{"formula": "SnSi₅C₄Ge₂", "sg": "P3m1", "case": "substitutional gallium impurity at the silicon site (Ga_Si) (site 3 of 5), 20% Ga", "xc": "PBE", "N(E) within ~0.4 eV of EF [states/eV per atom]": 0.112}
{"formula": "WSiC₂", "sg": "P6₃mc", "case": "neutral hydrogen interstitial (Hᵢ), 32-atom cell", "xc": "PBE", "largest displacement of a host atom [angstrom]": 0.073}